Formula & Space group & Functional & Remark & Energy relative to the composition-weighted average of MgCd$_{2}$S$_{3}$ and MgCd$_{2}$Te$_{3}$ in their Imm2 forms [meV/atom] \\
\hline
monoclinic Cd4 Mg2 S1 Te5 & Cm, monoclinic & PBE+D3(BJ) & doubtful: it includes the strain energy of another functional's geometry & 2.801 \\